Calculated properties

- Al₂GaP₂Sb in Imm2: LDA heat of formation -0.36 eV per atom